Relaxed structures from a DFT study of Ir on B's site in Al7BN8 (Cm)

They can include metastable forms and reference structures, such as a clean host or a free molecule. Learned potentials proposed many of the starting structures, and made any amorphous part.

A periodic cell (Al105B14IrN120, charge -3, atomic moments summing to 0.8 μB), relaxed in r2SCAN with forces of up to 0.13 eV/Å left:
240
Lattice="9.7746 -9.1373 5.2844 -9.7746 -9.1373 -5.2844 4.8652 -9.1373 -10.5552" pbc="T T T"
N -1.548 -20.417 -13.458
N -1.709 -16.393 -13.298
Al -4.889 -16.678 -13.172
Al 0.004 -22.823 -13.122
Al 0.032 -13.712 -13.129
Ir -2.407 -18.609 -12.723
N 0.889 -21.351 -12.267
N 0.617 -18.28 -12.265
N -4.255 -15.193 -12.277
N 0.852 -15.217 -12.283
Al -2.412 -15.128 -12.254
N 3.008 -21.328 -10.67
N 2.993 -15.232 -10.68
N -1.916 -12.168 -10.673
N 3.119 -24.354 -10.555
Al -4.909 -15.228 -10.565
Al -0.017 -12.183 -10.562
N 3.102 -12.21 -10.558
Al 0.118 -21.319 -10.541
Al -0.037 -18.281 -10.502
N 3.132 -18.277 -10.537
N -1.772 -15.213 -10.516
Al 0.109 -15.239 -10.542
N -1.793 -18.264 -10.101
N 5.447 -25.907 -9.667
Al 2.486 -22.871 -9.652
Al 2.5 -19.776 -9.651
Al 2.495 -16.78 -9.651
Al 2.475 -13.689 -9.656
N 0.609 -10.688 -9.651
N 5.414 -10.667 -9.712
N 5.496 -22.826 -9.637
N 0.648 -19.804 -9.632
N 5.49 -19.822 -9.635
N 0.643 -16.752 -9.632
N -4.307 -16.703 -9.614
Al -2.417 -16.683 -9.56
N 5.486 -16.731 -9.636
N -4.284 -13.722 -9.64
Al -2.401 -13.72 -9.634
N 0.595 -13.682 -9.644
N 5.489 -13.731 -9.642
Al 2.502 -10.714 -9.648
Al 4.938 -22.835 -7.863
Al 0.039 -19.819 -7.879
Al 4.942 -19.782 -7.857
Al 9.822 -19.807 -7.855
Al 4.939 -16.775 -7.858
Al 0.043 -16.73 -7.876
Al 9.821 -16.739 -7.856
Al -4.821 -13.683 -7.859
Al 0.059 -13.715 -7.864
Al 4.93 -13.719 -7.869
N -6.74 -10.781 -7.857
Al -4.824 -10.666 -7.866
Al 5.011 -10.67 -7.875
Al 0.1 -10.643 -7.863
N 3.021 -22.945 -7.813
N 7.893 -22.611 -7.769
N 7.912 -19.899 -7.802
N 3.031 -19.668 -7.803
N 3.026 -16.886 -7.802
N 7.912 -16.669 -7.804
N 7.872 -13.97 -7.751
N -1.856 -13.808 -7.793
N 3.016 -13.609 -7.821
N 3.016 -10.851 -7.816
N -1.829 -10.531 -7.807
N 2.97 -7.415 -7.827
N -1.874 -16.543 -7.713
N 0.642 -21.321 -6.995
Al 2.481 -21.314 -6.994
N 5.687 -21.301 -7.017
B 7.338 -21.305 -7.018
N 10.411 -21.322 -7.002
N 0.794 -18.276 -7.03
B 2.439 -18.274 -7.016
N 5.532 -18.279 -6.99
Al 7.373 -18.28 -6.978
N 10.575 -18.274 -7.019
N 5.675 -15.261 -7.018
N -4.083 -15.211 -6.997
B -2.435 -15.228 -6.968
N 0.642 -15.227 -6.991
Al 2.482 -15.234 -6.993
B 7.328 -15.248 -7.023
N 10.409 -15.222 -7.002
Al 7.351 -12.273 -6.96
B -7.318 -12.198 -7.012
N -4.234 -12.171 -6.993
Al -2.39 -12.169 -6.978
N 0.809 -12.19 -7.022
B 2.445 -12.168 -7.033
N 5.506 -12.236 -6.993
N -4.037 -9.136 -7.041
B -2.406 -9.135 -7.017
N 0.721 -9.137 -7.01
Al 2.615 -9.145 -6.99
N 5.216 -9.072 -7.01
N -6.824 -12.183 -5.519
N 2.965 -18.274 -5.416
N 12.72 -18.272 -5.404
N 7.852 -15.253 -5.38
N -1.923 -15.203 -5.36
N 2.962 -12.184 -5.401
N -6.589 -9.142 -5.357
N -1.841 -9.129 -5.433
N 2.963 -6.092 -5.408
N 3.126 -21.319 -5.271
Al 5.006 -21.316 -5.261
Al 0.108 -18.273 -5.273
Al 4.869 -18.277 -5.277
N 8.014 -18.281 -5.254
Al 9.892 -18.28 -5.258
Al -0.023 -15.22 -5.278
N 3.128 -15.233 -5.27
Al 5.007 -15.235 -5.263
Al 9.747 -15.229 -5.281
N -1.73 -12.19 -5.262
Al 0.139 -12.19 -5.266
Al 4.861 -12.185 -5.287
Al -4.931 -12.133 -5.266
Al -4.73 -9.14 -5.276
Al 0.051 -9.135 -5.299
Al 0.125 -6.087 -5.264
N 8.017 -12.213 -5.228
N 3.077 -9.136 -5.198
Al 4.971 -9.128 -5.223
N 0.596 -19.822 -4.377
Al 2.479 -19.829 -4.388
N 5.497 -19.77 -4.36
Al 7.381 -19.765 -4.358
Al -2.4 -16.776 -4.37
N 5.495 -16.784 -4.362
Al 7.38 -16.792 -4.359
N 0.597 -16.726 -4.374
Al 2.48 -16.719 -4.385
N 10.368 -16.727 -4.372
Al 12.246 -16.703 -4.38
N 0.622 -13.734 -4.363
Al 2.5 -13.737 -4.381
N 5.488 -13.69 -4.357
Al 7.37 -13.697 -4.351
N 10.38 -13.738 -4.357
Al -2.417 -13.645 -4.353
N -4.163 -10.663 -4.413
Al -2.324 -10.672 -4.397
Al -7.312 -10.589 -4.377
N 0.606 -10.644 -4.352
Al 2.486 -10.637 -4.352
Al -7.292 -7.719 -4.353
N -4.206 -7.605 -4.392
Al -2.353 -7.6 -4.384
N 0.607 -7.628 -4.352
Al 2.485 -7.636 -4.351
N 0.614 -4.544 -4.37
Al 2.493 -4.541 -4.384
N -4.307 -13.651 -4.348
N 5.464 -10.702 -4.344
Al 7.356 -10.721 -4.311
Al 0.067 -16.762 -2.591
Al 9.873 -16.771 -2.58
Al 4.952 -16.747 -2.584
N 3.036 -16.628 -2.564
Al 0.08 -13.695 -2.591
Al 4.956 -13.726 -2.578
Al 9.829 -13.695 -2.582
Al -4.703 -10.718 -2.632
Al 0.077 -10.672 -2.574
Al 4.953 -10.658 -2.57
Al -4.788 -7.593 -2.616
Al 0.074 -7.605 -2.577
Al 4.948 -7.613 -2.559
Al 0.07 -4.587 -2.597
N 3.039 -4.467 -2.556
N -1.853 -16.875 -2.528
N 7.945 -16.883 -2.524
N 3.042 -13.818 -2.543
N -1.825 -13.582 -2.528
N 7.917 -13.605 -2.509
N -1.828 -10.773 -2.526
N 3.038 -10.538 -2.503
N 3.034 -7.737 -2.5
N -1.833 -7.5 -2.526
N -1.84 -4.699 -2.534
N 7.897 -10.866 -2.445
N 0.817 -15.228 -1.763
N 0.805 -3.058 -1.777
N 0.653 -18.274 -1.738
Al 2.5 -18.276 -1.747
Al -2.389 -15.219 -1.719
B 2.462 -15.23 -1.72
N 5.544 -15.24 -1.715
Al 7.387 -15.245 -1.698
N 10.571 -15.219 -1.734
B 12.2 -15.236 -1.743
B -2.407 -12.209 -1.699
N 0.67 -12.187 -1.718
Al 2.51 -12.191 -1.701
N 5.692 -12.198 -1.72
B 7.341 -12.179 -1.694
Al -2.396 -9.136 -1.704
N 0.83 -9.137 -1.736
B 2.457 -9.137 -1.712
N 5.543 -9.137 -1.715
Al 7.388 -9.139 -1.726
B -2.422 -6.084 -1.712
N 0.664 -6.091 -1.72
Al 2.505 -6.082 -1.698
Al -2.389 -3.056 -1.72
N 2.963 -15.244 -0.194
N 7.853 -12.204 -0.081
N 2.987 -9.138 -0.118
Al 4.857 -15.269 0.006
Al 0.14 -15.227 -0.001
N 8.03 -15.229 0.024
Al 0.025 -12.192 0.004
N 3.13 -12.196 0.032
Al 5.005 -12.199 0.03
Al 9.751 -12.19 0.003
Al 0.138 -9.139 0.018
Al 4.885 -9.135 0.001
N 8.005 -9.136 0.023
Al 0.016 -6.088 0
N 3.125 -6.077 0.035
Al 4.999 -6.068 0.037
Al 0.118 -3.069 -0.016
N 5.474 -13.753 0.928
Al 7.36 -13.762 0.923
Al 2.514 -13.717 0.919
Al 2.504 -10.696 0.915
N 5.493 -10.639 0.92
Al 7.376 -10.633 0.914
Al 2.502 -7.58 0.916
N 5.493 -7.632 0.919
Al 2.509 -4.55 0.929
Al 9.842 -10.652 2.693
N 7.921 -10.537 2.756
B 7.338 -9.137 3.567
Al 9.758 -9.142 5.271

A periodic cell (Al42B5IrN48, charge +3, net moment 1 μB), relaxed in HSE06 with forces of up to 0.23 eV/Å left:
96
Lattice="9.7657 0 0.0055 4.8829 -9.1373 0.0027 -0.0177 0 -10.5579" pbc="T T T"
Al 5.001 0.001 -10.55
Al 4.988 -6.069 -10.549
N 12.891 -6.09 -10.54
Al 9.874 -3.06 -10.547
N 8.01 -3.041 -10.542
N 3.113 0 -10.527
Al 7.316 -7.596 -9.798
Al 2.439 -1.539 -9.777
N 10.376 -7.581 -9.669
Al 12.255 -7.586 -9.694
Al 2.475 -4.62 -9.656
Al 7.357 -4.51 -9.655
N 5.496 -1.55 -9.67
Al 7.37 -1.547 -9.694
N 5.465 -7.634 -9.635
N 10.363 -4.593 -9.626
N 5.48 -4.537 -9.629
N 10.35 -1.499 -9.634
Al 4.868 -7.542 -7.89
N 7.995 -7.538 -7.937
Al 9.99 -7.531 -7.899
Al 4.939 -4.585 -7.867
Al 9.823 -4.539 -7.865
N 3.129 -1.587 -7.917
Al 5.086 -1.592 -7.901
Al 9.759 -1.584 -7.889
N 12.73 -7.5 -7.801
N 3.029 -4.744 -7.798
N 7.913 -4.382 -7.799
N 7.848 -1.629 -7.802
Ir 7.599 -9.105 -6.991
N 10.251 -9.127 -6.982
Al 12.216 -9.134 -6.975
N 5.533 -6.099 -6.997
B 12.212 -6.071 -6.976
N 10.598 -6.047 -6.989
Al 2.46 -3.176 -6.956
N 5.715 -3.077 -6.996
B 7.328 -3.049 -6.981
N 10.411 -3.03 -6.993
N 0.748 0 -7.016
Al 7.346 -5.933 -6.949
N 12.742 -6.091 -5.408
N 7.855 -3.041 -5.41
N 12.84 -9.133 -5.252
Al 4.867 -6.086 -5.273
N 8.009 -6.094 -5.257
N 3.124 -3.044 -5.259
Al 9.746 -3.046 -5.272
Al 4.934 -9.131 -5.183
Al 9.894 -9.134 -5.162
Al 9.895 -6.071 -5.24
Al 5.008 -3.059 -5.246
N 3.021 -0.015 -5.161
Al 2.492 -4.555 -4.355
N 5.494 -4.602 -4.359
Al 7.374 -4.578 -4.351
N 10.376 -4.528 -4.355
N 5.485 -7.59 -4.347
N 10.384 -7.604 -4.33
Al 12.263 -7.62 -4.339
N 5.502 -1.526 -4.335
Al 7.382 -1.511 -4.341
N 10.357 -1.542 -4.346
Al 7.338 -7.463 -4.233
Al 2.443 -1.677 -4.24
Al 4.957 -4.558 -2.578
Al 9.84 -4.573 -2.574
Al 4.967 -1.544 -2.55
N 12.8 -7.744 -2.513
Al 4.942 -7.62 -2.548
Al 9.852 -7.589 -2.545
N 7.931 -7.467 -2.47
N 7.92 -4.698 -2.523
N 3.037 -4.434 -2.525
N 3.046 -1.671 -2.477
Al 9.823 -1.511 -2.546
N 7.917 -1.387 -2.514
N 5.552 -9.134 -1.711
N 10.591 -9.134 -1.739
B 12.221 -9.136 -1.727
N 5.716 -6.086 -1.736
B 7.339 -6.052 -1.714
N 10.436 -6.075 -1.713
Al 12.27 -6.084 -1.703
B 2.456 -3.078 -1.715
N 5.552 -3.056 -1.716
Al 7.386 -3.048 -1.705
N 10.598 -3.044 -1.734
Al 2.504 -0.003 -1.711
N 12.745 -9.135 -0.14
N 7.864 -6.05 -0.146
N 2.981 -3.08 -0.145
Al 9.766 -6.07 -0.014
Al 4.883 -3.058 -0.015
Al 9.75 0.001 -0.006

A periodic cell (Al42B5IrN48, charge +2), relaxed in HSE06:
96
Lattice="9.7657 0 0.0055 4.8829 -9.1373 0.0027 -0.0177 0 -10.5579" pbc="T T T"
N 7.997 -9.134 -10.516
Al 9.887 -9.134 -10.546
Al 4.993 -6.074 -10.545
N 12.893 -6.087 -10.539
Al 9.875 -3.057 -10.542
N 8.01 -3.043 -10.542
Al 7.327 -7.588 -9.765
Al 2.445 -1.542 -9.766
N 10.388 -7.581 -9.673
Al 12.26 -7.584 -9.685
Al 2.475 -4.619 -9.652
Al 7.358 -4.513 -9.65
N 5.504 -1.549 -9.676
Al 7.376 -1.547 -9.687
N 5.469 -7.631 -9.633
N 10.362 -4.594 -9.625
N 5.479 -4.537 -9.628
N 10.352 -1.499 -9.631
Al 4.884 -7.574 -7.874
N 8.017 -7.492 -7.937
Al 9.958 -7.528 -7.904
Al 4.937 -4.591 -7.862
Al 9.819 -4.539 -7.858
N 3.133 -1.635 -7.939
Al 5.074 -1.602 -7.907
Al 9.766 -1.558 -7.872
N 12.733 -7.501 -7.799
N 3.026 -4.746 -7.798
N 7.909 -4.386 -7.796
N 7.847 -1.632 -7.8
N 5.596 -9.135 -7.001
Ir 7.634 -9.13 -7.023
N 10.238 -9.133 -6.99
Al 12.206 -9.134 -6.972
N 5.524 -6.1 -6.995
N 10.599 -6.05 -6.991
B 12.211 -6.076 -6.979
Al 7.343 -5.959 -6.959
Al 2.46 -3.169 -6.963
N 5.716 -3.08 -6.996
B 7.328 -3.05 -6.983
N 10.407 -3.03 -6.992
N 12.739 -6.087 -5.406
N 7.856 -3.042 -5.409
N 12.84 -9.134 -5.251
Al 4.865 -6.088 -5.273
N 8.001 -6.095 -5.255
N 3.119 -3.035 -5.258
Al 9.747 -3.043 -5.27
Al 4.949 -9.133 -5.208
Al 9.851 -9.133 -5.161
Al 9.888 -6.077 -5.243
Al 5.006 -3.053 -5.246
N 7.929 -9.134 -5.129
N 5.491 -4.599 -4.359
Al 7.372 -4.583 -4.356
Al 2.49 -4.546 -4.358
N 10.375 -4.531 -4.356
N 5.469 -7.586 -4.342
N 10.393 -7.604 -4.332
Al 12.266 -7.623 -4.342
Al 7.331 -7.497 -4.257
Al 2.448 -1.634 -4.26
N 5.51 -1.525 -4.335
Al 7.383 -1.506 -4.344
N 10.352 -1.544 -4.34
Al 4.942 -7.621 -2.553
Al 9.849 -7.587 -2.554
Al 4.957 -4.558 -2.58
Al 9.839 -4.571 -2.577
Al 4.965 -1.543 -2.558
Al 9.825 -1.51 -2.551
N 12.8 -7.744 -2.508
N 7.927 -7.462 -2.476
N 7.92 -4.694 -2.524
N 3.037 -4.435 -2.526
N 3.043 -1.667 -2.479
N 7.918 -1.386 -2.51
N 5.554 -9.134 -1.71
Al 7.389 -9.133 -1.702
N 10.59 -9.133 -1.74
B 12.222 -9.134 -1.724
N 5.714 -6.085 -1.735
B 7.341 -6.06 -1.717
N 10.434 -6.073 -1.714
Al 12.269 -6.085 -1.703
B 2.458 -3.072 -1.719
N 5.551 -3.055 -1.716
Al 7.386 -3.046 -1.705
N 10.597 -3.044 -1.731
N 12.752 -9.134 -0.136
N 7.866 -6.05 -0.147
N 2.982 -3.081 -0.149
Al 14.642 -9.134 0.001
Al 9.768 -6.073 -0.012
Al 4.885 -3.057 -0.015

A periodic cell (Al42B5IrN48, charge +1, net moment 1 μB), relaxed in HSE06:
96
Lattice="9.7657 0 0.0055 4.8829 -9.1373 0.0027 -0.0177 0 -10.5579" pbc="T T T"
Al 4.997 -6.082 -10.539
N 12.895 -6.094 -10.536
Al 9.877 -3.062 -10.542
N 8.011 -3.048 -10.539
N 3.114 -0.002 -10.503
Al 5.004 0 -10.541
Al 2.454 -1.568 -9.752
Al 7.346 -7.586 -9.715
N 10.392 -7.585 -9.667
Al 12.262 -7.59 -9.672
N 5.517 -1.554 -9.684
Al 7.383 -1.549 -9.681
N 5.475 -7.633 -9.628
Al 2.479 -4.621 -9.647
N 10.363 -4.598 -9.621
N 5.477 -4.539 -9.625
Al 7.358 -4.516 -9.639
N 10.352 -1.51 -9.634
N 3.144 -1.78 -8
Al 4.899 -7.592 -7.86
Al 9.917 -7.528 -7.898
N 8.022 -7.41 -7.924
Al 4.934 -4.599 -7.853
Al 9.815 -4.55 -7.851
Al 5.038 -1.63 -7.921
Al 9.776 -1.562 -7.866
N 12.738 -7.515 -7.795
N 3.024 -4.783 -7.792
N 7.906 -4.373 -7.786
N 7.851 -1.637 -7.801
Ir 2.772 -0.049 -7.073
N 5.525 -6.102 -6.987
N 10.606 -6.063 -6.988
B 12.216 -6.09 -6.987
Al 7.352 -5.967 -6.952
Al 2.467 -3.187 -6.977
N 5.723 -3.084 -6.994
B 7.331 -3.054 -6.99
N 10.407 -3.045 -6.989
N 0.702 -0.016 -7.018
N 5.332 -0.014 -7.004
Al 7.313 -0.008 -6.979
N 12.745 -6.09 -5.398
N 7.862 -3.037 -5.399
N 12.843 -9.134 -5.255
Al 4.869 -6.088 -5.269
N 3.122 -3.035 -5.261
Al 9.754 -3.041 -5.268
Al 4.965 -9.133 -5.23
Al 9.818 -9.126 -5.166
N 8.008 -6.076 -5.24
Al 9.891 -6.078 -5.242
Al 5.007 -3.048 -5.249
N 7.93 -9.098 -5.092
N 5.495 -4.594 -4.356
Al 7.376 -4.576 -4.351
Al 2.495 -4.543 -4.362
N 10.381 -4.532 -4.354
N 5.47 -7.585 -4.341
N 10.403 -7.605 -4.331
Al 12.272 -7.627 -4.344
Al 7.344 -7.505 -4.27
Al 2.466 -1.599 -4.286
N 5.512 -1.518 -4.338
Al 7.385 -1.501 -4.346
N 10.359 -1.541 -4.343
Al 4.949 -7.623 -2.555
Al 9.849 -7.587 -2.557
Al 4.959 -4.561 -2.58
Al 9.841 -4.572 -2.578
Al 4.965 -1.542 -2.562
Al 9.835 -1.509 -2.556
N 12.804 -7.748 -2.504
N 7.926 -7.453 -2.467
N 7.924 -4.689 -2.518
N 3.042 -4.444 -2.531
N 3.044 -1.668 -2.482
N 7.923 -1.385 -2.508
N 5.558 -9.135 -1.707
Al 7.394 -9.131 -1.692
N 10.591 -9.133 -1.737
B 12.229 -9.134 -1.719
N 5.714 -6.086 -1.73
B 7.348 -6.07 -1.706
N 10.437 -6.075 -1.711
Al 12.273 -6.088 -1.7
B 2.465 -3.073 -1.721
N 5.554 -3.056 -1.719
Al 7.389 -3.045 -1.703
N 10.597 -3.047 -1.733
N 2.982 -3.093 -0.173
N 12.761 -9.136 -0.134
N 7.865 -6.053 -0.143
Al 9.768 -6.08 -0.007
Al 4.884 -3.059 -0.016
Al 0.005 0.001 0

A periodic cell (Al42B5IrN48, net moment 2 μB), relaxed in HSE06:
96
Lattice="9.7657 0 0.0055 4.8829 -9.1373 0.0027 -0.0177 0 -10.5579" pbc="T T T"
Al 4.998 -6.078 -10.539
N 12.895 -6.091 -10.534
Al 9.88 -3.06 -10.537
N 8.011 -3.048 -10.536
N 3.119 0 -10.526
Al 5.004 -0.001 -10.545
Al 7.351 -7.585 -9.724
N 10.407 -7.589 -9.68
Al 12.268 -7.591 -9.67
Al 2.468 -1.553 -9.728
N 5.524 -1.549 -9.682
Al 7.385 -1.547 -9.673
N 5.471 -7.631 -9.638
Al 2.479 -4.617 -9.639
N 10.359 -4.601 -9.62
N 5.477 -4.536 -9.623
Al 7.362 -4.523 -9.636
N 10.355 -1.508 -9.634
N 8.036 -7.33 -8.022
N 3.152 -1.81 -8.026
Al 4.905 -7.592 -7.862
Al 9.889 -7.523 -7.916
Al 5.005 -1.615 -7.919
Al 9.788 -1.545 -7.859
N 12.74 -7.511 -7.796
N 3.021 -4.785 -7.785
Al 4.931 -4.59 -7.849
Al 9.813 -4.549 -7.847
N 7.903 -4.354 -7.783
N 7.855 -1.628 -7.798
N 5.527 -6.096 -6.991
N 10.606 -6.066 -6.993
B 12.215 -6.091 -6.994
Al 7.362 -5.976 -6.977
Al 2.478 -3.162 -6.979
N 5.723 -3.071 -6.997
B 7.331 -3.045 -6.997
N 10.409 -3.042 -6.989
N 0.677 0 -7.012
Ir 2.761 -0.001 -7.048
N 5.322 -0.001 -6.996
Al 7.301 -0.001 -6.974
N 12.748 -6.098 -5.396
N 7.866 -3.039 -5.399
Al 4.874 -6.092 -5.273
N 3.123 -3.048 -5.252
Al 5.006 -3.048 -5.252
Al 9.757 -3.045 -5.271
N 7.962 0 -5.255
N 8.005 -6.089 -5.25
Al 9.889 -6.09 -5.249
Al 0.09 0 -5.234
Al 4.899 0 -5.154
N 3.054 0 -4.958
Al 2.495 -4.552 -4.365
N 5.497 -4.596 -4.359
Al 7.378 -4.585 -4.362
N 10.38 -4.542 -4.356
N 5.47 -7.585 -4.34
N 10.406 -7.609 -4.331
Al 12.271 -7.633 -4.344
Al 7.352 -7.53 -4.267
Al 2.469 -1.608 -4.27
N 10.352 -1.552 -4.337
N 5.523 -1.529 -4.334
Al 7.388 -1.504 -4.347
Al 4.951 -7.623 -2.559
Al 9.842 -7.588 -2.561
Al 4.959 -4.563 -2.582
Al 9.841 -4.575 -2.579
Al 4.959 -1.549 -2.564
Al 9.835 -1.515 -2.555
N 12.805 -7.751 -2.501
N 7.922 -7.436 -2.459
N 7.925 -4.681 -2.53
N 3.043 -4.456 -2.533
N 3.039 -1.7 -2.463
N 7.923 -1.387 -2.504
N 5.71 -6.085 -1.733
B 7.353 -6.07 -1.708
N 10.436 -6.077 -1.711
Al 12.272 -6.091 -1.698
B 2.471 -3.071 -1.71
N 5.554 -3.059 -1.714
N 10.592 -3.053 -1.73
Al 7.39 -3.047 -1.701
N 0.678 0.001 -1.716
Al 2.517 0 -1.709
N 5.708 0.001 -1.744
B 7.347 0 -1.723
N 7.86 -6.046 -0.166
N 2.977 -3.094 -0.17
N 7.884 0 -0.14
Al 9.762 -6.085 -0.005
Al 4.879 -3.053 -0.009
Al 0.011 -0.001 -0.003

A periodic cell (Al42B5IrN48, charge -1, net moment 3 μB), relaxed in HSE06 with forces of up to 0.16 eV/Å left:
96
Lattice="9.7657 0 0.0055 4.8829 -9.1373 0.0027 -0.0177 0 -10.5579" pbc="T T T"
Al 5.005 -6.077 -10.532
Al 9.743 -6.093 -10.547
N 12.899 -6.084 -10.529
N 8.016 -3.054 -10.532
Al 9.887 -3.061 -10.531
Al 4.861 -3.045 -10.55
Al 0.008 -0.001 -10.543
N 3.124 0 -10.527
Al 5.008 -0.001 -10.535
Al 7.372 -7.591 -9.692
N 10.412 -7.592 -9.676
Al 12.264 -7.583 -9.66
Al 7.383 -1.555 -9.663
Al 2.491 -1.546 -9.694
N 5.53 -1.546 -9.679
N 5.483 -7.625 -9.631
Al 2.486 -4.609 -9.626
N 10.365 -4.602 -9.617
N 5.483 -4.534 -9.619
Al 7.369 -4.529 -9.622
N 10.368 -1.514 -9.63
N 8.083 -7.337 -8.014
N 3.202 -1.803 -8.017
Al 4.867 -7.571 -7.866
Al 9.914 -7.573 -7.884
Al 5.033 -1.566 -7.887
Al 9.753 -1.567 -7.864
N 12.73 -7.462 -7.802
N 3.027 -4.774 -7.777
Al 4.938 -4.578 -7.84
Al 9.82 -4.562 -7.838
N 7.909 -4.364 -7.773
N 7.85 -1.673 -7.805
Ir 2.5 -0.001 -7.051
N 5.535 -6.094 -6.99
N 10.605 -6.068 -6.983
B 12.209 -6.09 -7.003
Al 7.378 -6.004 -6.983
Al 2.496 -3.135 -6.985
N 5.725 -3.071 -6.986
B 7.327 -3.045 -7.006
N 10.419 -3.044 -6.989
N 0.37 0 -7.011
N 5.51 -0.001 -6.982
Al 7.405 0.001 -6.963
N 12.758 -6.101 -5.385
N 7.877 -3.037 -5.388
Al 4.884 -6.098 -5.27
Al 9.769 -3.04 -5.269
N 8.009 -6.089 -5.245
Al 9.891 -6.089 -5.243
N 3.127 -3.05 -5.247
Al 5.008 -3.05 -5.247
Al 0.044 -0.001 -5.215
Al 4.923 -0.001 -5.204
N 7.936 -0.001 -5.192
N 3.097 0 -4.963
Al 2.502 -4.551 -4.365
N 5.503 -4.599 -4.353
Al 7.384 -4.587 -4.363
N 10.386 -4.539 -4.35
N 5.482 -7.593 -4.337
Al 7.372 -7.55 -4.279
N 10.402 -7.605 -4.324
Al 12.258 -7.627 -4.326
Al 2.489 -1.588 -4.282
N 5.52 -1.534 -4.328
Al 7.376 -1.512 -4.328
N 10.365 -1.546 -4.334
Al 4.964 -7.623 -2.557
Al 9.842 -7.59 -2.56
Al 4.964 -4.561 -2.578
Al 9.847 -4.578 -2.576
Al 4.96 -1.549 -2.565
Al 9.847 -1.516 -2.553
N 12.816 -7.748 -2.484
N 7.924 -7.434 -2.454
N 7.932 -4.678 -2.527
N 3.049 -4.459 -2.528
N 3.041 -1.702 -2.457
N 7.933 -1.389 -2.486
N 5.711 -6.082 -1.726
B 7.357 -6.076 -1.702
N 10.437 -6.079 -1.699
Al 12.274 -6.089 -1.691
B 2.475 -3.062 -1.703
N 5.554 -3.058 -1.703
N 10.595 -3.056 -1.725
Al 7.392 -3.048 -1.695
N 0.678 0 -1.707
Al 2.518 0.001 -1.704
N 5.711 -0.001 -1.737
B 7.353 0.001 -1.709
N 7.86 -6.048 -0.163
N 2.978 -3.09 -0.165
N 7.896 -0.001 -0.124

A periodic cell (Al42B5IrN48, charge -2, net moment 2 μB), relaxed in HSE06:
96
Lattice="9.7657 0 0.0055 4.8829 -9.1373 0.0027 -0.0177 0 -10.5579" pbc="T T T"
Al 5 -6.068 -10.536
Al 9.72 -6.112 -10.536
N 12.891 -6.072 -10.524
N 8.008 -3.065 -10.528
Al 9.882 -3.07 -10.533
Al 4.838 -3.026 -10.539
Al 5.014 -0.001 -10.546
N 5.45 -7.619 -9.652
N 10.424 -7.602 -9.67
Al 12.274 -7.581 -9.657
Al 7.392 -1.557 -9.661
N 5.541 -1.537 -9.674
N 10.332 -1.519 -9.65
Al 7.351 -7.673 -9.637
Al 2.477 -4.591 -9.625
N 10.354 -4.612 -9.614
N 5.471 -4.526 -9.617
Al 7.36 -4.546 -9.623
Al 2.467 -1.466 -9.641
N 8.121 -7.251 -8.025
N 3.239 -1.891 -8.032
Al 4.885 -7.582 -7.871
Al 9.923 -7.574 -7.876
Al 5.041 -1.565 -7.88
Al 9.769 -1.555 -7.869
N 12.739 -7.468 -7.797
N 3.024 -4.786 -7.772
Al 4.933 -4.573 -7.839
Al 9.816 -4.566 -7.837
N 7.907 -4.352 -7.769
N 7.857 -1.67 -7.801
Ir 2.503 -0.005 -7.354
N 5.539 -6.091 -6.992
N 10.619 -6.064 -6.98
B 12.219 -6.094 -7.003
Al 7.382 -5.987 -6.968
Al 2.499 -3.152 -6.972
N 5.737 -3.073 -6.983
B 7.335 -3.044 -7.007
N 10.422 -3.046 -6.99
N 0.391 0.001 -7.008
N 5.521 -0.001 -6.969
Al 7.411 -0.001 -6.953
N 12.765 -6.099 -5.38
N 7.883 -3.038 -5.382
Al 4.887 -6.097 -5.271
Al 9.77 -3.04 -5.269
N 8.012 -6.077 -5.234
Al 9.895 -6.091 -5.245
N 3.13 -3.06 -5.237
Al 5.012 -3.047 -5.248
Al 0.083 0 -5.216
Al 4.888 0 -5.197
N 7.966 0 -5.191
N 3.115 0.001 -4.828
Al 2.504 -4.557 -4.354
Al 7.386 -4.58 -4.351
N 5.482 -7.582 -4.331
Al 7.376 -7.55 -4.275
N 10.414 -7.6 -4.325
Al 12.267 -7.631 -4.331
N 5.504 -4.596 -4.349
N 10.387 -4.542 -4.347
Al 2.493 -1.587 -4.279
N 10.366 -1.555 -4.329
N 5.531 -1.538 -4.329
Al 7.384 -1.507 -4.334
Al 4.959 -7.617 -2.556
Al 9.826 -7.591 -2.569
Al 4.957 -4.559 -2.573
Al 9.839 -4.579 -2.57
Al 4.943 -1.546 -2.572
Al 9.843 -1.52 -2.553
N 12.81 -7.747 -2.484
N 7.928 -4.662 -2.521
N 3.046 -4.476 -2.524
N 3.026 -1.737 -2.453
N 7.929 -1.39 -2.487
N 7.909 -7.4 -2.449
N 5.703 -6.078 -1.727
B 7.354 -6.091 -1.68
N 10.426 -6.085 -1.694
Al 12.265 -6.093 -1.684
N 5.543 -3.052 -1.698
N 10.586 -3.06 -1.725
B 2.472 -3.048 -1.684
Al 7.382 -3.045 -1.687
N 0.681 0.001 -1.721
Al 2.525 0 -1.745
N 5.714 0 -1.749
B 7.35 -0.001 -1.717
N 2.958 -3.068 -0.153
N 7.84 -6.071 -0.148
N 7.889 -0.001 -0.132
Al 0.013 0 -0.001
N 3.166 0 -0.035
